{"compound": "Mo", "space_group": "Im-3m", "method": "PBEsol + non-self-consistent spin-orbit coupling on rescaled r²SCAN geometries", "remark": "not checked against measurements", "bulk ballistic conductance per unit area along [1-1-1] at 300 K [×10¹⁵ S/m²]": 1.28}
{"compound": "RhAl", "space_group": "Pm-3m", "method": "PBEsol + non-self-consistent spin-orbit coupling on rescaled r²SCAN geometries", "remark": "not checked against measurements", "bulk ballistic conductance per unit area along [10-1] at 300 K [×10¹⁵ S/m²]": 0.422}
{"compound": "Ir", "space_group": "Fm-3m", "method": "DFT-r2SCAN", "remark": "not checked against measurements", "bulk ballistic conductance per unit area along [1-21] at 300 K [×10¹⁵ S/m²]": 1.99}
{"compound": "Ta", "space_group": "Im-3m", "method": "PBEsol + non-self-consistent spin-orbit coupling on rescaled r²SCAN geometries", "remark": "not checked against measurements", "bulk ballistic conductance per unit area along [001] at 300 K [×10¹⁵ S/m²]": 1.86}
{"compound": "Ru", "space_group": "P63/mmc", "method": "RPBE on rescaled r²SCAN geometries", "remark": "not checked against measurements", "bulk ballistic conductance per unit area along [1-210] at 300 K [×10¹⁵ S/m²]": 1.43}
{"compound": "TiSi2", "space_group": "Cmcm", "method": "PBEsol on rescaled r²SCAN geometries", "remark": "not checked against measurements", "bulk ballistic conductance per unit area along [001] at 300 K [×10¹⁵ S/m²]": 0.383}
{"compound": "Co", "space_group": "P63/mmc", "method": "r²SCAN on rescaled PBEsol geometries", "remark": "not checked against measurements", "bulk ballistic conductance per unit area along [0001] at 300 K [×10¹⁵ S/m²]": 1.37}
{"compound": "CoSi", "space_group": "P213", "method": "PBEsol on rescaled r²SCAN geometries", "remark": "not checked against measurements", "bulk ballistic conductance per unit area along [111] at 300 K [×10¹⁵ S/m²]": 0.0779}
{"compound": "NbSi2", "space_group": "P6222", "method": "RPBE on rescaled r²SCAN geometries", "remark": "not checked against measurements", "bulk ballistic conductance per unit area along [2-1-10] at 300 K [×10¹⁵ S/m²]": 0.354}
{"compound": "VSi2", "space_group": "P6222", "method": "DFT-r2SCAN", "remark": "not checked against measurements", "bulk ballistic conductance per unit area along [2-1-10] at 300 K [×10¹⁵ S/m²]": 0.408}
{"compound": "NiAl", "space_group": "Pm-3m", "method": "DFT-r2SCAN", "remark": "not checked against measurements", "bulk ballistic conductance per unit area along [100] at 300 K [×10¹⁵ S/m²]": 0.988}
{"compound": "NbP", "space_group": "I41md", "method": "PBEsol + non-self-consistent spin-orbit coupling on rescaled r²SCAN geometries", "remark": "not checked against measurements", "bulk ballistic conductance per unit area along [11-1] at 300 K [×10¹⁵ S/m²]": 0.0353}